First-principles data

GGA-PBEsol run on Ca2TiS2Se2 [I4/mmm] finished: heat of formation = -1.59 eV per atom
PET-MAD-S 1.6 (machine-learned potential) run on Pd3Ga2 [P-3m1] finished: heat of formation = -0.55 eV per atom
rVV10 run on TiTa2SnS8 [P2/m] finished: heat of formation = -1.02 eV per atom
GGA-PBEsol run on Ba2In6Cd [P-3m1] finished: heat of formation = -0.39 eV per atom
SCAN run on Zr3Pd3Al2Ga [Ama2] (remark: doubtful: it includes the strain energy of another functional's geometry) finished: heat of formation = -0.93 eV per atom
rev-vdW-DF2 run on ordered Cd0.5Zn0.5SnO2 [Imm2] finished: heat of formation = -1.21 eV per atom
r2SCAN meta-GGA run on Fe5Si [C2/m], FM state finished: heat of formation = -0.12 eV per atom
GGA-PBEsol run on Sc4CSeS2 [Cmme] finished: heat of formation = -1.57 eV per atom